Simulation summary

We ran ωB97M-V/SMD//B3LYP-D4 with no outer waters on the aqueous species Y(H2PO4)(H2O)7²⁺ (square antiprismatic, singlet, ligand bound by 1 phosphoryl O, protonated at phosphoryl O ×2; ligand, in any protonation state: phosphate) and found that its Wiberg bond order from Y to the ligand's phosphoryl O is 0.44, its lowest Wiberg bond order from Y to water is 0.30 and its highest Wiberg bond order from Y to water is 0.32.